Within hybrid DFT (HSE06), WSeO6 (P312) (remark: doubtful: it includes the strain energy of another functional's geometry) is found to have an energy relative to the composition-weighted average of SeO3 and WO3 in their P6322 forms of -44.05 meV atom⁻¹.